Simulation summary

Within r2SCAN+U+rVV10, a (0001) slab of Ni3Ge2O5(OH)4 (P31m) (remark: may be polar) is found to have a surface energy per unit area of 0.56 J m⁻².

A (110) slab of Nd3SbO7 (Cmcm) was studied in r²SCAN, where its surface energy per unit area equals 1.20 J m⁻².

Within r²SCAN, the (11-20) surface of NbGe2 (P6222) is found to have a surface energy per unit area of 1.62 J m⁻².

A (110) slab of Ho-Tl-Ga compound Ho5Tl2Ga (I4/mcm) was studied in r²SCAN, where its surface energy per unit area equals 1.12 J m⁻².

Within r²SCAN, a (102) slab of thorium silicide (Th5Si4) (P41212) is found to have a surface energy per unit area of 1.36 J m⁻².

Within r²SCAN, a (100) slab of zinc aluminum sulfide (ZnAl2S4) (Fd-3m) is found to have a surface energy per unit area of 0.65 J m⁻².

Within r2SCAN+rVV10, a (001) slab of strontium rhodium antimonide (Sr3Rh2Sb2) (Pbcm) is found to have a surface energy per unit area of 0.93 J m⁻².

Within r²SCAN, a (11-1) slab of titanium tantalum carbide (TiTa2C2) (C2/c) is found to have a surface energy per unit area of 2.43 J m⁻².